Simulation summary

Ca6N3Se [P21/m, monoclinic]; r2SCAN; magnetic moment per atom 0.00 Bohr magnetons per atom
Ir(110) contact to 1L WSSe (S side down); r2SCAN+rVV10; ΔE_vac on adding the sheet -0.931 eV
Ir2NiFe [C2/m, monoclinic]; r2SCAN with spin–orbit coupling; magneto-crystalline anisotropy energy density K_MCA 4.95 MJ/m³; magneto-crystalline anisotropy energy E_MCA 0.80 meV per magnetic atom
FeNi [C2/m]; r2SCAN with spin–orbit coupling; μ_orb of Fe (spins ∥ [1 0 0.78]) 0.052 Bohr magnetons; μ_orb of Ni (spins ∥ [1 0 0.78]) 0.049 Bohr magnetons; Fe orbital moment for magnetization along the b axis 0.047 Bohr magnetons